DFT results

Within r²SCAN with HSE06's shift, amorphous Ta38Al36Ti26 oxide (remark: a learned potential made the glass) is found to have a computed Tauc gap of 4.42 eV and a refractive index at 633 nm of 2.012.